First-principles data

- Mg2GaSbN4 (Pc): derived from HSE06, and from the study of doping limits (r2SCAN+rVV10, against HSE06's band edges) span between the two doping limits 1.04 eV
- Hg2SiO4 (Fddd): derived from HSE06, and from the study of doping limits (r2SCAN+rVV10, against HSE06's band edges) span between the two doping limits 2.71 eV